| Compound | Space group | System | Method | Remark | Result |
|---|---|---|---|---|---|
| α-cristobalite SiO₂(101) surface with 4.9 single silanol groups per nm² | - | band of the O-H stretch of weakly hydrogen-bonded OH bonded to Si (the lower in wavenumber of 2 such; one mode per cell) at the reacting site before the step O-H* + Ir(MeCp)(chd) → O-Ir(chd)* + MeCpH (chd = 1,3-cyclohexadiene), computational cell 1.6 nm² in area | rev-vdW-DF2 | not checked against measurements | integrated IR absorption intensity per cell, polarised along the surface normal 16 km/mol |
| monoclinic HfO2 | P21/c | Zr on Hf's site next to interstitial N, charge 0, spin 1/2, about C1 symmetry, nucleus: O with 3 Hf at 2.15 to 2.24 Å and 1 Zr at 2.27 Å, 2.76 Å from the atom with the most spin | PBEsol on HSE06 geometries | this charge is never the stable one | ¹⁷O Fermi contact term -13.5 MHz; anisotropic ¹⁷O hyperfine coupling constant b (A∥ = a + 2b) -5.69 MHz; e²qQ/h for ¹⁷O -0.69 MHz; ∫(ρ↑ − ρ↓) dV over the atom's Voronoi cell 0.037 electrons |